Simulation summary

When Ba2Ru7O18 (P-1) is calculated with DFT (r2SCAN), the net spin moment is 0.0 μB/atom. We ran hybrid DFT (HSE06) on cristobalite-like boron phosphate and found that its calculated bandgap energy is 9.5 eV.